Calculated properties

Formula  Method  Remark  Result
HfO₂-Al₂O₃-Nb₂O₅ glass (molar ratio 69.3:24.2:6.5)  r2SCAN with HSE06's shift  a learned potential made the glass  computed Eg (Tauc) 4.47 eV; refractive index (633 nm) 1.991
amorphous Ge32Ga10Se58  r2SCAN+rVV10  a learned potential made the glass  density 4.599 g/cm^3; Young's modulus 24.9 GPa; ⟨CN⟩ 2.90; avg. bond length 2.440 Å; per-atom formation energy -0.271 eV per atom
Zr₀.₆₄La₀.₃₆O₁.₂₆N₀.₃₈ glass  r2SCAN+rVV10  a learned potential made the glass  density 5.779 g/cm^3; Young's modulus 112 GPa; mean number of nearest neighbours around a cation 6.28; avg. bond length 2.286 Å; per-atom formation energy -3.19 eV per atom
Si₀.₉Mg₀.₁O₁.₂₇N₀.₄₂ glass  r2SCAN with HSE06's shift  a learned potential made the glass  computed Eg (Tauc) 5.54 eV; refractive index (633 nm) 1.617
TiO₂-SiO₂ glass (molar ratio 51:49)  r2SCAN with HSE06's shift  a learned potential made the glass  computed Eg (Tauc) 4.48 eV; refractive index (633 nm) 1.860
La₂O₃-SiO₂-Ta₂O₅ glass (molar ratio 32:63.9:4.1)  HSE06  a learned potential made the glass  computed bandgap with tail states 5.56 eV
Co₈₉B₆Y₅ glass  r²SCAN  a learned potential made the glass  density 8.323 g/cm^3; ⟨CN⟩ 12.3; avg. bond length 2.523 Å; per-atom formation energy 0.0671 eV per atom
Te₃₄.₆Ge₂₄Sb₂₂S₁₃.₄Si₆ glass  r2SCAN+D3  a learned potential made the glass  ΔE_form -0.0444 eV per atom
TiO₂-Nb₂O₅-SiO₂ glass (molar ratio 78.2:14.9:6.9)  r2SCAN+rVV10  a learned potential made the glass  density 3.937 g/cm^3; Young's modulus 96.1 GPa; mean number of nearest neighbours around a cation 5.44; avg. bond length 1.922 Å; per-atom formation energy -3.13 eV per atom
Si₀.₇₃C₀.₂H₀.₀₇ glass (density 2.501 g/cm³)  r2SCAN with HSE06's shift  a learned potential made the glass; this method failed a lab check: refractive index  refractive index (633 nm) 3.863
Al₀.₅₅Si₀.₄₅O₀.₈₃N₀.₆ glass  r²SCAN  a learned potential made the glass  total dielectric constant (electronic + ionic) 8.12
In₂O₃-HfO₂-SnO₂-Al₂O₃ glass (molar ratio 18.5:35.8:31.8:13.9)  r2SCAN with HSE06's shift  a learned potential made the glass  refractive index (633 nm) 2.000
Se₄₃S₃₃Ga₁₉Ge₅ glass  r2SCAN+rVV10  a learned potential made the glass  density 3.697 g/cm^3; Young's modulus 19.8 GPa; avg. bond length 2.324 Å; per-atom formation energy -0.286 eV per atom
Te₇₇Si₁₈Ge₅ glass  r2SCAN+rVV10  a learned potential made the glass  density 4.871 g/cm^3; Young's modulus 16.1 GPa; ⟨CN⟩ 2.52; avg. bond length 2.629 Å; per-atom formation energy 0.0524 eV per atom
HfO₂-La₂O₃ glass (molar ratio 73.4:26.6)  r²SCAN  a learned potential made the glass  total dielectric constant (electronic + ionic) 22.7
amorphous Si81N14O5 at 2.511 g/cm³  r2SCAN with HSE06's shift  a learned potential made the glass; this method failed a lab check: refractive index  refractive index (633 nm) 3.895
Si₀.₇₈Al₀.₂₂O₀.₄₅N₀.₉₆ glass  r2SCAN+rVV10  a learned potential made the glass  density 2.929 g/cm^3; Young's modulus 202 GPa; mean number of nearest neighbours around a cation 4.05; avg. bond length 1.749 Å; per-atom formation energy -1.65 eV per atom
Ge₅₀Se₄₂Si₈ glass  r2SCAN with HSE06's shift  a learned potential made the glass  refractive index (1550 nm) 3.774
Si₀.₇₃Al₀.₂₇O₀.₈₆N₀.₆₇ glass  r²SCAN  a learned potential made the glass  total dielectric constant (electronic + ionic) 7.45
Sb₃₉Te₂₉Se₂₆Sn₆ glass  r2SCAN+rVV10  a learned potential made the glass  density 5.701 g/cm^3; Young's modulus 22.9 GPa; ⟨CN⟩ 2.75; avg. bond length 2.817 Å; per-atom formation energy -0.0977 eV per atom
ZrO₂-Y₂O₃-SrO-HfO₂ glass (molar ratio 45.7:14.3:26.3:13.7)  r²SCAN  a learned potential made the glass  total dielectric constant (electronic + ionic) 19.6
Se₃₈As₂₆Ge₂₂P₁₄ glass  r2SCAN with HSE06's shift  a learned potential made the glass; this method failed a lab check: Tauc gap, between like materials  computed Eg (Tauc) 1.12 eV
Ta₂O₅-Sc₂O₃ glass (molar ratio 88:12)  r²SCAN  a learned potential made the glass  total dielectric constant (electronic + ionic) 18.0
SiO₂-TeO₂ glass (molar ratio 26:74)  r²SCAN  a learned potential made the glass  total dielectric constant (electronic + ionic) 14.7